Crystal  Space group  System  Theory  Remark  Result
C  Fd-3m  Be on C's site next to N on C's site, charge +1, spin 1, about C3v symmetry, nucleus: C with 4 C at 1.54 Å, 3.8 Å from the atom with the most spin, mean of 6 alike  DD-PBE0 on HSE06 geometries  -  isotropic ¹³C hyperfine coupling constant 0.96 MHz; dipolar part of the ¹³C hyperfine interaction, (A∥ − A_iso)/2 0.82 MHz; spin-up minus spin-down electron count in the atom's Voronoi cell 0.010 electrons
4H-SiC  P63mc  Al on Si's site next to Mg on Si's site, 4H polytype, charge -1, spin 1, on the hexagonal site of Si and the quasi-cubic site of Si, about Cs symmetry, nucleus: C with 3 Si at 1.85 to 1.86 Å and 1 Al at 1.99 Å, 3.01 Å from the atom with the most spin  r2SCAN on HSE06 geometries  in a test radical the isotropic part was over 25% off the all-electron value  isotropic ¹³C hyperfine coupling constant 10.8 MHz; dipolar part of the ¹³C hyperfine interaction, (A∥ − A_iso)/2 3.82 MHz